| formula | symmetry | functional | real part ε1 of the complex permittivity for 633 nm light | absorptive part ε2 of the complex permittivity for 633 nm light |
|---|---|---|---|---|
| Sc3Cu4Sn4 | Immm | r²SCAN | 6.6 | 24 |